When the (010) surface plane of CdPb5S6 (space group C2/m) (film thickness 18.5 Å) is calculated with BEEF-vdW, the electron affinity is 3.9 eV.
We ran DFT-PBEsol on a neutral Ru vacancy (next to 3 Hf and 5 Sc) in Ru3HfSc2 (space group P-3m1) (36-atom supercell) and found that its density of states within about 0.4 eV of the Fermi level is 0.647 states/eV per atom.